{"compound": "amorphous SrTiO3", "system": "reaction Sr-O + H2 → Sr-H + H-O of one molecule with one Sr-O bond, at one 2.55 Å bond picked for a low transition state, with the attacked Sr bonded to 8 O, and the leaving O to 2 Ti and 2 Sr at angles of 99°, 118° and 155° to the bond, at the transition state", "method": "r2SCAN+rVV10", "remark": "a learned potential made the glass; other bonds change too; reducing the cations instead may be far more favourable; the attacked bond doesn't fully break", "net Bader charge of the strontium atom under attack [e]": 1.63, "partial charge (Bader) on the leaving O [e]": -1.28, "Bader charge on the attacking H atom of the molecule [e]": -0.45, "QTAIM charge of the transferred H atom [e]": 0.35}